DFT results

| crystal | system | functional | remark | ΔETS relative to the clean surface (gas-phase reference for both) [eV] |
|---|---|---|---|---|
| N2O* → NO* + N* on Ru(0001) with 1.9 chd per nm² | 1.59 nm² cell, chd: 1,3-cyclohexadiene | r2SCAN+rVV10//rev-vdW-DF2 | the same calculation in rev-vdW-DF2 missed its lab check on clean surfaces' barriers; the clean surface's value is doubtful; the clean surface's cell may differ in width | -0.17 |